| Formula | System | Method | QTAIM (Bader) charge of the reacting Cu atom at the transition state [e] | QTAIM (Bader) charge of the reacting Mo atom at the transition state [e] | QTAIM (Bader) charge of the reacting Cl atom at the transition state [e] |
|---|---|---|---|---|---|
| adsorbate-free Cu(100) | reaction MoO2Cl2 → MoO2Cl* + Cl* (dissociative adsorption), 1.01 nm² surface cell | r²SCAN+rVV10 | 0.17 | 1.93 | -0.57 |